Calculated properties

* t-HfO2 (101) slab in vacuum (P42/nmc, 6 cation layers), indexed on a 3.6 × 3.6 × 5.2 Å cell, bare, doped with 2 N for O and 1 O vacancy per 45 Å² cell, dopants in the second cation layer: r²SCAN+rVV10 (remark: this method missed its lab check; the doped film is only metastable; the doped film is only metastable with the dopants in the middle) ΔE_seg referenced to the centre of the slab (negative favours segregation) -0.548 eV per N